- monoclinic Br8 Ca1 Sn2 Sr1 (P2/m, No. 10): HSE06 theoretical band gap 3.2 eV
- tetragonal At1 Ba8 Bi5 (I-4, No. 82): r2SCAN+rVV10 E_above_hull 0.0 meV per atom, density 6.49 g/cm3, ΔHf (incl. SOC) -1.282 eV per atom